Calculated properties

HSE06 with spin–orbit coupling predicts that positive charge carriers (holes) in MgAgAs-type LuNiSb has a Seebeck coefficient α for a doping density of 1e+18/cm³ at 600 K of 85 μV K⁻¹, a Seebeck coefficient α for a doping density of 1e+19/cm³ at 600 K of 255 μV K⁻¹, a Seebeck coefficient α for a doping density of 1e+20/cm³ at 600 K of 148 μV K⁻¹ and a Seebeck coefficient α for a doping density of 1e+21/cm³ at 600 K of 45 μV K⁻¹.
r2SCAN+U gives ZnNi2O4 (I41/a) (at 600 K) a 3rd-order/2nd-order force ratio in percent for thermal displacements with classical statistics of 22, a Γ_4ph as a percentage of Γ_total for heat-carrying phonons of 6 and a percentage of lattice thermal conductivity from wave-like tunnelling of 6.